Calculated properties

Compound; Symmetry; Case; Functional; Remark; Result
Hf3NbPdIn; Pm; -; GGA-PBEsol; -; "density of states within about 0.4 eV of the Fermi energy 0.808 states/eV per atom; maximum phonon frequency at Γ (simulation cell) 200.9 cm^-1"
AlB2-type HfB2; P6/mmm; -; LAK; -; density of states within about 0.4 eV of the Fermi energy 0.096 states/eV per atom
In3NPSb; Cm; -; WC; -; density of states within about 0.4 eV of the Fermi energy 0.192 states/eV per atom
nine-layer rhombohedral barium ruthenium trioxide; -; -0.8% uniaxial strain along [0001]; WC; -; density of states within about 0.4 eV of the Fermi energy 0.602 states/eV per atom
monoclinic NiW₃B₄; Cm, #8; -; r2SCAN+rVV10; -; density of states within about 0.4 eV of the Fermi energy 0.348 states/eV per atom
tetragonal La₆Zn₄AlGa; I4/mmm, #139; -; HSE; -; "density of states within about 0.4 eV of the Fermi energy 0.762 states/eV per atom; maximum phonon frequency at Γ (simulation cell) 211.6 cm^-1; mixing enthalpy with respect to P4/mmm La₃Zn₂Ga and P4/mmm La₃Zn₂Al 1.963 meV atom⁻¹"
tetragonal Zr₅VAu₂; P4̄m2, #115; -; r2SCAN+D3(BJ); not the ground state; "density of states within about 0.4 eV of the Fermi energy 0.765 states/eV per atom; degree of spin polarisation around EF -7.33 %; maximum local spin moment 2.300 Bohr magnetons; mixing enthalpy with respect to Pm3̄n V₃Au and Pm3̄n Zr₃Au 13.23 meV atom⁻¹"
monoclinic Pb₃Si₂Ge; Cm, #8; -; HISS; -; density of states within about 0.4 eV of the Fermi energy 0.042 states/eV per atom